Computed values

H2O2 on the bare tungsten (110) surface, molecularly adsorbed at 0.88 per nm² by r2SCAN+rVV10 (remark: this method missed its lab check; at best metastable, as a reacted form is lower in r2SCAN+rVV10) -> adsorption energy E_ads (negative = exothermic) -1.02 eV
H2S adsorbed on H-terminated Si(100)-(2×1) with one H per dimer atom, molecularly adsorbed at 0.85 per nm² by r2SCAN+rVV10 (remark: not checked against measurements) -> adsorption energy E_ads (negative = exothermic) -0.19 eV
H2S precursor or reactant on a fluorinated α-Al2O3(0001) surface with 15.3 bridging fluorine atoms per nm², molecularly adsorbed at 0.73 per nm² by HSE06-D3//r2SCAN+rVV10 (remark: not checked against measurements) -> adsorption energy E_ads (negative = exothermic) -0.20 eV
TiCl4 adsorbed on 4H-SiC(0001), with one H on each top Si atom, coverage 1.02 per nm², intact by RPA@PBEsol//r2SCAN+rVV10 (remark: not checked against measurements) -> adsorption energy E_ads (negative = exothermic) -0.24 eV
Ru(dmbd)(CO)3 adsorbed on Al-terminated RuAl(100), dmbd: 2,3-dimethylbutadiene by rev-vdW-DF2 (remark: this method missed its lab check) -> E_ads (negative if bound) -1.28 eV, ΔE_form (ref. Ru(s), CH4(g), H2O(g), H2(g)) 9.92 eV
H2S/AlN(10-10)-(NH2,H) with one NH2 on every top Al and one H on every top N, molecularly adsorbed at 1.08 per nm² by rev-vdW-DF2//r2SCAN+rVV10 (remark: not checked against measurements; at best metastable, as a reacted form is lower in r2SCAN+rVV10) -> adsorption energy E_ads (negative = exothermic) -0.32 eV
AlHMe2 adsorbed on bare anatase TiO2(101), coverage 0.86 per nm², intact by RPBE-D3//r2SCAN+rVV10 (remark: not checked against measurements; counts from the monomer, though the vapour can be largely dimers) -> adsorption energy E_ads (negative = exothermic) -1.69 eV
Ti(OiPr)4 adsorbed on β-Si3N4(0001) with 6.0 F and 6.0 NH per nm², molecularly adsorbed at 0.67 per nm² by RPBE-D3//r2SCAN+rVV10 (remark: not checked against measurements) -> adsorption energy E_ads (negative = exothermic) -0.96 eV
NF3 adsorbate on a clean bixbyite Y2O3(111) slab, molecularly adsorbed at 0.52 per nm² by RPBE-D3//r2SCAN+rVV10 (remark: not checked against measurements; at best metastable, as a reacted form is lower in r2SCAN+rVV10) -> adsorption energy E_ads (negative = exothermic) -0.21 eV
trimethyl(pyrrolidino)silane adsorbed on diamond(100)-(2×1), with one H on each dimer atom, molecularly adsorbed at 0.99 per nm² by RPBE-D3//r2SCAN+rVV10 (remark: not checked against measurements) -> adsorption energy E_ads (negative = exothermic) -0.61 eV
CH3NCH2 adsorbed on Si-terminated C54-TiSi2(111) precovered with 8.8 Si per nm², 1.36 nm² cell by r2SCAN+rVV10//rev-vdW-DF2 (remark: the same calculation in rev-vdW-DF2 missed its lab check on clean surfaces) -> E_ads (negative if bound) -1.70 eV, change in E_ads with respect to the pristine surface (positive = less strongly bound) 0.21 eV
AlCl3/GaN(10-10) adsorption system with a bare substrate, molecularly adsorbed at 1.01 per nm² by RPBE-D3//r2SCAN+rVV10 (remark: not checked against measurements; counts from the monomer, though the vapour can be largely dimers; at best metastable, as a reacted form is lower in r2SCAN+rVV10) -> adsorption energy E_ads (negative = exothermic) -3.06 eV
SiMe3Cl adsorbed on Ge(100)-(2×1), with one OH and one H on each dimer, and every OH on the same side of the row, molecularly adsorbed at 0.78 per nm² by r2SCAN+rVV10 (remark: not checked against measurements; at best metastable, as a reacted form is lower in r2SCAN+rVV10) -> adsorption energy E_ads (negative = exothermic) -0.53 eV
CF4 on TiN(111) capped by 1 ML O in the N lattice sites of the next layer, molecularly adsorbed at 1.08 per nm² by r2SCAN+rVV10 (remark: not checked against measurements; an idealized termination) -> adsorption energy E_ads (negative = exothermic) -0.24 eV
H2O2/Cl/Si0.5Ge0.5(100)-(2×1) with 1 ML Cl, i.e. one Cl per surface dimer atom, molecularly adsorbed at 0.82 per nm² by RPBE-D3//r2SCAN+rVV10 (remark: not checked against measurements; one random arrangement of the alloy; at best metastable, as a reacted form is lower in r2SCAN+rVV10) -> adsorption energy E_ads (negative = exothermic) -0.06 eV
N-precovered Mo(110) (4.6 N per nm²) with adsorbed Mo(PF3)6, surface cell area 1.75 nm² by RPBE//rev-vdW-DF2 (remark: the same calculation in rev-vdW-DF2 missed its lab check on clean surfaces; the search may have missed a lower arrangement of the layer) -> E_ads (negative if bound) 0.34 eV, change in E_ads with respect to the pristine surface (positive = less strongly bound) -0.04 eV